Computed values

Formula, Symmetry, Case, Functional, Remark, Result
theta-alumina, -, +1.12% [001]/[010] shear strain, rigid-ion Morse (force field), -, energy relative to the unstrained cell 0.241 meV/atom; shear stress 0.772 GPa
Hf3Ti2N5, R-3m, -, revPBE, doubtful: it includes the strain energy of another functional's geometry, formation energy -1.53 eV per atom
LiAsF6, R-3, "+3% biaxial strain in the (10-10) plane, other dimensions held", DFT-PBE, doubtful, hole mass (harmonic mean over directions) 7.569 m_e
SrTi2B2O7, "R32, No. 155", -, MACE-MPA-0+D3(BJ) (machine-learned potential), -, shear modulus (Hill average) 13.06 GPa; Young's modulus (Hill average) 37.04 GPa; elastic constant C11 92.80 GPa; elastic constant C12 63.95 GPa; elastic constant C13 60.20 GPa; elastic constant C33 126.2 GPa
Al4PAs2Sb, R3m, -, DFT-PBEsol, -, volume 23.8 Å³ per atom
CsRbH2, "R-3m, No. 166", -, DFT-PBE, -, shear modulus (Hill average) 7.55 GPa; Young's modulus (Hill average) 18.18 GPa; elastic constant C11 19.61 GPa; elastic constant C12 5.10 GPa; elastic constant C13 5.72 GPa
PbSnHfTiO6, "F-43m, No. 216", -, SevenNet-0 (machine-learned potential), -, formation energy -2.39 eV per atom
ZrCrN2, "P4/mmm, No. 123", -, DFT-r2SCAN, without LO-TO splitting, highest zone-center phonon 557 cm⁻¹
Co3NiCu, R3m, -, SevenNet-0 (machine-learned potential), -, bulk modulus 218 GPa
Ba4ZrTiSn2O12, "I4/mmm, No. 139", -, rigid-ion Morse (force field), -, volume 13.9 Å³ per atom
Ni2Cu5, "R-3m, No. 166", (0001) in-plane biaxial strain of +1.2%, DFT (LDA), -, lattice constant a 2.493 Å; lattice constant c 42.09 Å; density 9.564 g/cm³; mean distance to the nearest neighbour 2.456 Å; shortest distance from Cu to its first shell of neighbours 2.449 Å; longest distance from Cu to its first shell of neighbours 2.494 Å
rock-salt magnesium selenide, -, -, r²SCAN+D3(BJ)-ATM, -, static dielectric constant 16.0
ZrSiC2, Cm, -1% uniaxial strain along [001], DFT-PBE, -, longest distance from Si to its first shell of neighbours 2.025 Å; mean transverse strain 0.182 %
Fe2PtNi9, P4/mmm, "+4.5% biaxial strain in the (100) plane, other dimensions held", EAM (force field), -, "energy relative to the unstrained cell 45.01 meV/atom; mean in-plane stress, positive in tension 12.48 GPa"
CdZnO2, "Cm, No. 8", "(001) plane strained biaxially by +1.5%, remaining dimensions unchanged", CHGNet 0.3.0 (machine-learned potential), -, "energy relative to the unstrained cell 4.225 meV/atom; mean in-plane stress, positive in tension 3.035 GPa"
AlB6N7, "Fmm2, No. 42", -, r²SCAN+rVV10, doubtful: it includes the strain energy of another functional's geometry, formation energy -1.31 eV per atom